Zn3Cd2S3Te2 (No. 160)
functional: r²SCAN+SOC
remark: doubtful: it includes the strain energy of another functional's geometry
heat of formation: -0.68 eV atom⁻¹

La3Zn2Si (P4/mmm)
functional: HSE06
remark: doubtful: it includes the strain energy of another functional's geometry
heat of formation: -0.40 eV atom⁻¹